Calculated properties

cubic perovskite SrNbO3, at 15 gigapascals
functional: MS0
near-Fermi-level density of states (DOS, window half-width ≈ 0.2 eV): 0.216 states/eV per atom

HgZn4As3 (space group R-3m), at the lattice parameters of NaZn4As3
functional: PBEsol
near-Fermi-level density of states (DOS, window half-width ≈ 0.2 eV): 0.278 states/eV per atom

Mg4CuPdGe2 (space group P-6m2)
functional: LDA (VWN)
near-Fermi-level density of states (DOS, window half-width ≈ 0.2 eV): 0.363 states/eV per atom

La5As4Sb (space group I4/mmm), -0.75% equibiaxial strain in (001)
functional: r2SCAN
near-Fermi-level density of states (DOS, window half-width ≈ 0.2 eV): 0.053 states/eV per atom
total energy per atom referenced to zero strain: 1.868 meV per atom
mean biaxial stress (tension positive): -1.290 GPa